First-principles data

formula, symmetry, case, theory, result, experimental value
galena (PbS), Fm-3m, -, G0W0 with spin-orbit coupling, theoretical band gap 0.42 eV, band gap 0.41 eV (bulk)
orthorhombic MgSiN2, -, (210) facet, r2SCAN+rVV10, surface energy 2.44 J/m², -
V3Ti4, R-3m, -, r2SCAN, "spin polarisation of the current, negative for the minority spin 0.00 %; lowest plasma frequency of any direction 2.40 eV; highest plasma frequency of any direction 2.83 eV; resistivity times mean free path 17.2 10⁻¹⁶ Ω m²; resistivity times mean free path, along the best axis 15.2 10⁻¹⁶ Ω m²; resistivity times mean free path, along the worst axis 23.3 10⁻¹⁶ Ω m²", -
Sc2O2S, P6_3/mmc, -, r2SCAN+rVV10, formation energy -3.39 eV per atom, "formation enthalpy -1828 kJ/mol, or -3.789 eV/atom (hexagonal, 298 K)"